Calculated properties

According to DFT (r2SCAN), PbSb2O6-type CaSb₂O₆ (T/K = 300) has a force from third-order IFCs as % of that from second-order IFCs at classical thermal displacements of 13, a four-phonon share of heat-carrying phonon scattering in per cent of 4 and a tunnelling contribution as a percentage of thermal conductivity of 2. At the r2SCAN+rVV10 level, Ba1 Lu2 Te4 [Pnma] (T/K = 600) shows a force from third-order IFCs as % of that from second-order IFCs at classical thermal displacements of 27, a four-phonon share of heat-carrying phonon scattering in per cent of 10 and a tunnelling contribution as a percentage of thermal conductivity of 20. At the r2SCAN+rVV10 level, Ba2 Ca2 O1 Sb2 [I4/mmm] (T/K = 600) shows a force from third-order IFCs as % of that from second-order IFCs at classical thermal displacements of 22, a four-phonon share of heat-carrying phonon scattering in per cent of 19 and a tunnelling contribution as a percentage of thermal conductivity of 9. According to DFT (r2SCAN), C3 Mg2 [C2/m] (T/K = 600) has a force from third-order IFCs as % of that from second-order IFCs at classical thermal displacements of 23, a four-phonon share of heat-carrying phonon scattering in per cent of 18 and a tunnelling contribution as a percentage of thermal conductivity of 8. At the r2SCAN+rVV10 level, PdSiSeS2 [C2/m] (at 300 K) shows a force from third-order IFCs as % of that from second-order IFCs at classical thermal displacements of 17, a four-phonon share of heat-carrying phonon scattering in per cent of 9 and a tunnelling contribution as a percentage of thermal conductivity of 1. According to DFT (r2SCAN), Ba1 F1 Ga1 O4 Sr2 [I4/mcm] (T/K = 600) has a force from third-order IFCs as % of that from second-order IFCs at classical thermal displacements of 24, a four-phonon share of heat-carrying phonon scattering in per cent of 15 and a tunnelling contribution as a percentage of thermal conductivity of 31. According to r2SCAN+rVV10, Ge1 Rh1 Te3 [R3̄] (T/K = 600) has a force from third-order IFCs as % of that from second-order IFCs at classical thermal displacements of 23, a four-phonon share of heat-carrying phonon scattering in per cent of 11 and a tunnelling contribution as a percentage of thermal conductivity of 2. At the r2SCAN+U level, Zn2Al3CrO8 [R-3m] (at 600 K) shows a force from third-order IFCs as % of that from second-order IFCs at classical thermal displacements of 18, a four-phonon share of heat-carrying phonon scattering in per cent of 6 and a tunnelling contribution as a percentage of thermal conductivity of 6. According to DFT (r2SCAN), CaNbO3 [Pnma] (at 600 K) has a force from third-order IFCs as % of that from second-order IFCs at classical thermal displacements of 22, a four-phonon share of heat-carrying phonon scattering in per cent of 14 and a tunnelling contribution as a percentage of thermal conductivity of 22. According to r2SCAN+rVV10, S2 Tb1 Tl1 [R3̄m] (T/K = 300) has a force from third-order IFCs as % of that from second-order IFCs at classical thermal displacements of 20, a four-phonon share of heat-carrying phonon scattering in per cent of 21 and a tunnelling contribution as a percentage of thermal conductivity of 4. At the r2SCAN+U level, CaFeGaO4 [Cmcm] (at 600 K) shows a force from third-order IFCs as % of that from second-order IFCs at classical thermal displacements of 25, a four-phonon share of heat-carrying phonon scattering in per cent of 11 and a tunnelling contribution as a percentage of thermal conductivity of 7. At the r2SCAN+rVV10 level, 4H-SnSe₂ [P6₃mc] (T/K = 300) shows a force from third-order IFCs as % of that from second-order IFCs at classical thermal displacements of 17, a four-phonon share of heat-carrying phonon scattering in per cent of 6 and a tunnelling contribution as a percentage of thermal conductivity of 1. At the r2SCAN+rVV10 level, ZrSnO3 [R-3] (at 600 K) shows a force from third-order IFCs as % of that from second-order IFCs at classical thermal displacements of 23, a four-phonon share of heat-carrying phonon scattering in per cent of 10 and a tunnelling contribution as a percentage of thermal conductivity of 6. At the DFT (r2SCAN) level, half-Heusler ScPdSb [F4̄3m] (T/K = 600) shows a force from third-order IFCs as % of that from second-order IFCs at classical thermal displacements of 23, a four-phonon share of heat-carrying phonon scattering in per cent of 10 and a tunnelling contribution as a percentage of thermal conductivity of 1. At the DFT (r2SCAN) level, BaBiO(BO3) [Pnma] (at 600 K) shows a force from third-order IFCs as % of that from second-order IFCs at classical thermal displacements of 22, a four-phonon share of heat-carrying phonon scattering in per cent of 15 and a tunnelling contribution as a percentage of thermal conductivity of 25. At the DFT (r2SCAN) level, Mg6TiO8 [Fm-3m] (at 300 K) shows a force from third-order IFCs as % of that from second-order IFCs at classical thermal displacements of 14, a four-phonon share of heat-carrying phonon scattering in per cent of 4 and a tunnelling contribution as a percentage of thermal conductivity of 6.